{"formula": "YPuCl6", "sg": "C2", "xc": "r2SCAN+rVV10", "formation energy relative to the convex hull [meV atom⁻¹]": 66, "cohesive energy per atom [eV atom⁻¹]": 4.53, "mass per unit volume [g cm⁻³]": 3.67, "heat of formation with spin-orbit effects included [eV atom⁻¹]": -2.531}
{"formula": "C15H16BrNO5", "sg": "P-1", "xc": "HSE06", "theoretical bandgap [eV]": 3.5}
{"formula": "TiS2Cl2", "sg": "C2/m", "xc": "r2SCAN+rVV10", "⟨V_Bader⟩(Ti) [Å^3]": 8.7, "⟨V_Bader⟩(S) [Å^3]": 23.4, "⟨V_Bader⟩(Cl) [Å^3]": 25.3}
{"formula": "CaY2Pd3Al3", "sg": "Amm2", "xc": "r²SCAN", "E_f [eV atom⁻¹]": -0.8}
{"formula": "CuPt2F12", "sg": "P-1", "xc": "r2SCAN+U+rVV10", "absolute local spin moment on Cu including SOC [μB]": 0.83, "absolute local spin moment on Pt including SOC [μB]": 0.26, "absolute local spin moment on F including SOC [μB]": 0.07, "total spin magnetic moment with spin-orbit coupling [μB per formula unit]": 2.46}
{"formula": "ThTe2Br2", "sg": "C2/m", "xc": "r2SCAN+rVV10", "Th 6d electron count per atom (filled states)": 2.4, "Th 5f electron count per atom (filled states)": 0.6, "VBM-referenced center of mass of the occupied Th 5f partial DOS [eV]": -2.13, "Te 5s electron count per atom (filled states)": 1.8, "VBM-referenced center of mass of the occupied Te 5s partial DOS [eV]": -10.66, "Te 5p electron count per atom (filled states)": 4.1}
{"formula": "ZnMnIn2F6", "sg": "Fm-3m", "xc": "r2SCAN+U", "bulk modulus [GPa]": 79}
{"formula": "LaZnIn3", "sg": "I4mm", "xc": "r²SCAN", "interband part of Im ε(ω) at a photon energy of 0.5 eV": 74, "interband part of Im ε(ω) at a photon energy of 0.75 eV": 54, "interband part of Im ε(ω) at a photon energy of 1 eV": 50, "interband part of Im ε(ω) at a photon energy of 1.25 eV": 39, "interband part of Im ε(ω) at a photon energy of 1.5 eV": 31, "interband part of Im ε(ω) at a photon energy of 2 eV": 28}